Simulation summary

Within r²SCAN on HSE06 geometries, the Sn-Co pair (Sn_Si–Co_i) in diamond cubic silicon (charge +1, spin 1, about C2v symmetry, nucleus: Co with 9 Si at 2.40 to 2.77 Å and 1 Sn at 2.85 Å, part of the defect and with the most spin) (remark: not checked against measurements) is found to have an e²Qq/h (⁵⁹Co) of -13.1 MHz.